HfSiO₄ [I4₁/amd], La substituting for Hf complexed with H in an interstitial position, charge +1, spin 1/2, about C1 symmetry, nucleus: O with 1 Si at 1.65 Å and 1 Hf at 2.08 Å, with the most spin by r2SCAN on HSE06 geometries (remark: the defect's images may have set the spin's place) → ¹⁷O quadrupole coupling constant -7.61 MHz, spin-up minus spin-down electron count in the atom's Voronoi cell 0.490 electrons
quartz (SiO₂) [P3₂21], S substituting for O complexed with F in an interstitial position, most stable configuration of each charge state by r2SCAN (remark: the supercell may bias an open shell's anisotropy; not checked against measurements) → lowest eigenvalue of the elastic dipole tensor in charge state 0 (positive for lattice expansion) 5.0 eV, middle principal value of the elastic dipole tensor P_ij at q = 0 (positive = expands the crystal) 8.3 eV, P_1 in the 0 charge state (elastic dipole principal values ordered P_1 ≥ P_2 ≥ P_3, positive for dilatation of the crystal) 15.2 eV
antiferrodistortive SrTiO₃, Re substituting for Ti, charge +2, spin 1/2, about C1 symmetry, nucleus: O with 1 Re at 1.84 Å, 1 Ti at 2.18 Å and 2 Sr at 2.75 Å, 1.84 Å from the atom with the most spin by r2SCAN on HSE06 geometries (remark: some of the distortion may be the host's own; in a test radical the isotropic part was over 25% off the all-electron value) → isotropic part of the ¹⁷O hyperfine tensor 1.77 MHz, anisotropic ¹⁷O hyperfine coupling constant b (A∥ = a + 2b) -1.74 MHz
amorphous In-Ga-Zn oxide (In:Ga:Zn = 2:1:1), Ga atom (bonded to 5 O; to 4 O without the defect; 3.97 Å from the defect) at interstitial H (charge -1; as a hydroxyl; nearest metals In at 2.4 Å, Ga at 2.5 Å, In at 2.8 Å, In at 2.8 Å and In at 3.2 Å) by HSE06 on r2SCAN geometries (remark: such values missed their lab check; a learned potential made the glass; it may ionize in a larger cell; metals trap two of the electrons, and in HSE06 such forms are almost never as stable as charge +1; includes a lasting rearrangement of the glass) → C_Q(⁷¹Ga) -13.7 MHz